We ran r2SCAN molecular dynamics on the recoil ejection of Mo from the surface of Mo(110), with half a layer of O in threefold hollows (2×1) (kick along the outward normal to the Mo atom, which has 10 Mo-Mo and 1 Mo-O bonds to the surface and lies 1.20 Å below the highest atom, 1.12 nm² cell at 0 K, one trajectory after a recoil of 9.246 eV) and found that its out-of-plane kinetic energy of the molybdenum atom at 122.28 fs is 1.27 eV, its out-of-plane kinetic energy of the molybdenum atom at 161.28 fs is 0.75 eV, its out-of-plane kinetic energy of the molybdenum atom at 206.28 fs is 0.49 eV and its out-of-plane kinetic energy of the molybdenum atom at 260.28 fs is 0.37 eV.